r²SCAN ΔSCF on r²SCAN+rVV10 geometries predicts that a surface Ru atom (bonded to 9 Ru, and to O and Ru of the adsorbate; 0.1 Å above the adsorbate-free surface's top heavy atom; one of 2 alike) beside reacted RuO4 (split into O2Ru (on Ru) and 2 × O (on Ru)) on pristine ruthenium (0001) substrate (adsorbed at an areal density of 0.99/nm²) (remark: its lab check passed, but had no case like this; other products may be lower) has a core-level Ru 3d5/2 binding energy (from the Fermi level, calibrated to one measured line) of 280.10 eV, a core-level Ru 3d5/2 binding-energy shift (relative to the substrate's own line) of 0.11 eV, an initial-state part of the Ru 3d5/2 shift (relative to the substrate's own line) of 0.12 eV and a final-state (screening) part of the Ru 3d5/2 shift (relative to the substrate's own line) of -0.01 eV. RPBE ΔSCF on r²SCAN+rVV10 geometries gives a surface Ru atom (bonded to 6 Al and 4 Ru, and to As of the adsorbate; 0.1 Å above the adsorbate-free surface's top heavy atom) beside intact adsorbed AsH3 on clean (110) surface of RuAl (adsorbed at an areal density of 1.00/nm²) (remark: its lab check passed, but had no case like this; its calibration, in a metal, may not carry over; at best metastable, as a reacted form is lower) a core-level Ru 3d5/2 binding energy (from the Fermi level, calibrated to one measured line) of 278.90 eV.